Calculated properties

- Lu₃Co₂Si₃ [Cmcm, No. 63]: r²SCAN maximum on-site magnetic moment 0.99 Bohr magnetons, saturation magnetic polarisation J_s 0.00 T, Fermi-level spin polarization magnitude 0.00 %, magnetic energy difference ΔE = E_other − E_FM (lowest-energy other order) -5 meV per magnetic atom
- Ag₂ZrF₇ [Cmcm, No. 63]: r2SCAN+rVV10 maximum on-site magnetic moment 0.63 Bohr magnetons, saturation magnetic polarisation J_s 0.00 T, magnetic energy difference ΔE = E_other − E_FM (lowest-energy other order) -7 meV per magnetic atom